Calculated properties

At the PW91 level, GeSiCSn in P3m1 shows a density of states within about 0.2 eV of the Fermi level of 0.067 states/eV per atom. According to HSE06@PBE, the (11-20) surface of BaTlSiH in P3m1 (6.8 Å film) has a calculated band gap of 0.58 eV. At the r2SCAN level, the point defect Sr(i)^× in BaSrNb2O6 in P4/mmm (30-atom cell) shows a density of states within about 0.4 eV of the Fermi level of 0.264 states/eV per atom. According to PW91, TaNbN in P3m1 (remark: doubtful: it includes the strain energy of another functional's geometry) has a formation energy of -0.96 eV/atom. At the PBEsol level, P substituting for O (next to 2 Zr) in ZrTiO4 in Pmc21 (12.5% P) shows a lattice constant a of 3.740 Å, a lattice constant b of 9.867 Å, a lattice constant c of 5.599 Å, a mean distance from the doped site to its 2 nearest neighbours of 2.626 Å and a change in volume per atom of -6.646 %. According to PBEsol, the (001) surface of TaNb4N5 in I4/m (6.5 Å film) (remark: doubtful) has a density of states within about 0.2 eV of the Fermi level of 0.663 states/eV per atom. At the PBEsol level, SnGeSi in Imm2 shows a density of states within about 0.2 eV of the Fermi level of 0.092 states/eV per atom. According to PBEsol, the (10-11) surface of Li2SnN2 in P-3m1 (5.1 Å film) (remark: doubtful: it includes the strain energy of another functional's geometry) has a surface energy of 0.86 J/m2. According to PBE+D3(BJ), CdZnP2S6 in C2 has a calculated smallest direct gap of 2.393 eV. At the GFN1-xTB (tight binding) level, the point defect Sb(Si) (next to 1 Ge and 3 Si) in Si3Ge5 in Cm (16.7% Sb) shows a calculated gap between filled and empty levels of 0.000 eV. According to r2SCAN+D3(BJ)+SOC, Zn substituting for In in InAs in Pa-3 (1 in 16) (remark: doubtful: it includes the strain energy of another functional's geometry) has a substitution energy of 0.55 eV. According to PBE, the (101) surface of beta-Cu2HgI4 (16.7 Å film) has a mean distance to the nearest neighbour of 2.623 Å, a distance between the film's outermost nuclei of 15.60 Å and a shortest distance between two atoms of 2.532 Å. Experimentally, bulk MgTe (phase not stated) has a band gap of 3.49 eV. At the PBE0@PBE level, the (10-10) surface of MgTe in P63mc (8.0 Å film) shows a calculated band gap of 3.44 eV. According to MACE-MPA-0 (machine-learned potential), the (110) surface of B2 YCu (14.7 Å film) has a surface energy of 0.96 J/m2. At the r2SCAN level, the (110) surface of tiemannite (HgSe) (13.0 Å film) shows a surface energy of 0.17 J/m2. According to r2SCAN, a neutral P vacancy (site 3 of 5) in In3Ga4P5As2 in Cm (28-atom cell, from the pure elements) has a formation energy of 2.95 eV. According to PBE, a two-dimensional structure of Mo3NbV2S12 (remark: doubtful) has a density of states within about 0.4 eV of the Fermi level of 0.477 states/eV per atom. According to PBE+D3(BJ), Hf2TiSnS8 in P2/m has a mean spacing of the layers of 5.742 Å. At the LDA level, the (11-20) surface of In2NAs in R3m (5.8 Å film) (remark: doubtful: it includes the strain energy of another functional's geometry) shows a surface energy of 0.66 J/m2. According to r2SCAN, a neutral H interstitial in Se in P3121 (under -1% of biaxial strain in the (0001) plane, 27-atom cell, from the pure elements) (remark: doubtful: it includes the strain energy of another functional's geometry) has a formation energy of 1.00 eV. At the PBE+D3(BJ) level, MnBi2Se2Te2 in R-3m shows a formation energy of -0.32 eV/atom. At the PBE+D3(BJ) level, the point defect Cl(S) (site 3 of 3) in Sn2S3Se in P3m1 (1 in 12) shows a substitution energy of -0.37 eV. When TaC (phase not stated) is measured, the mean surface energy is 1.29 J/m² (1373 K). At the MACE-MPA-0 (machine-learned potential) level, the (11-20) surface of WC-type TaC in P-6m2 (10.7 Å film) shows a surface energy of 2.32 J/m2. According to r2SCAN, the point defect Sn(Si)^× (site 7 of 7) in SnSi7C6Ge2 in Pm (32-atom cell) has a density of states within about 0.4 eV of the Fermi level of 0.094 states/eV per atom. According to PBEsol, the point defect V(Sn)^× in SnSiO4 in Cmmm (under +1.5% of biaxial strain in the (001) plane ({001} on the underlying tetragonal axes), 24-atom cell, from the pure elements) (remark: doubtful) has a formation energy of 9.09 eV. According to PBEsol, the (100) surface of tetragonal Sr2MgWO6 (8.3 Å film) has an electron affinity of 3.57 eV. When bulk ZnGeN2 (Pna21) is measured, the band gap is 3.2 eV. According to PBE, the (11-20) surface of ZnGeN2 in P3m1 (4.8 Å film) has a calculated band gap of 0.55 eV. In the lab, Nb2O5 (phase not stated) shows an electron affinity of 4.25 eV (from conduction band minimum versus vacuum). According to LAK, the (100) surface of R-Nb2O5 in C2/m (19.4 Å film) has an electron affinity of 4.27 eV. Experimentally, Ge (Fd-3m) has a longitudinal speed of sound of 5400 m/s (low frequency), a transverse speed of sound of 3.26 km/s and a Debye temperature of 366 K (cubic, 300 K). According to rSCAN, diamond-cubic Ge in Fd-3m has a longitudinal speed of sound in a polycrystal of 5.274 km/s, a transverse speed of sound in a polycrystal of 3.234 km/s and an elastic Debye temperature of 373.8 K. At the PBEsol level, the (11-20) surface of LaLuCO in R3m (7.1 Å film) shows a mean distance to the nearest neighbour of 2.226 Å, a distance between the film's outermost nuclei of 5.694 Å and a shortest distance between two atoms of 2.137 Å. At the PBEsol level, the (010) surface of NbW2Mo2 in Fmmm (6.7 Å film) shows a density of states at the Fermi level of 1.048 states/eV per atom. According to PET-MAD-S 1.6+D3(BJ) (machine-learned potential), a sheet of BiInSb4Te9 in Cm (1 layer) has a cleavage energy of 0.35 J/m2.